| Compound | Symmetry | Method | Conduction-band effective mass parallel to the ab plane [m_e] | Electron m* (∥ c) [m_e] |
|---|---|---|---|---|
| K2UMoO6 | I4/mmm, #139 | r2SCAN+U | 1.3 | 48 |